DFT results

compound; system; functional; remark; activation barrier (from the adsorbed state) [eV]; transition-state energy (relative to the separated reactants) [eV]; reverse barrier (from the adsorbed products) [eV]; overall barrier (largest rise from any state to a later one, desorption included) [eV]
six-coordinate site of α-AlF3(01-12); ligand transfer F* + GeCl4 → Cl* + GeFCl3, which hands Cl to a top Al atom (originally bonded to 6 F), surface unit cell of 1.92 nm²; rev-vdW-DF2//r²SCAN+rVV10; "r2SCAN+rVV10 missed its lab check on barriers; a lower path may exist; the barrier may be largely the molecule's release from another site; the saddle may be that of another motion"; 0.87; 0.32; 0.98; 1.12